| crystal | symmetry | system | method | result |
|---|---|---|---|---|
| Ti₂CN | I4₁/amd | H at a vacancy trap on the Ti sublattice, H in 1-fold C coordination | r2SCAN | shortest H-C distance 1.11 Å; distance of H from the nearest ideal Ti site (a vacated one) 1.05 Å |
| tantalum hemicarbide | P3̄m1 | Hᵢ migration, highest saddle point along the three-dimensional migration path, H with 1 C in its first coordination shell | r2SCAN | shortest H-C distance 1.15 Å; distance of H from the nearest ideal C site 1.05 Å; length of H's hop 4.22 Å |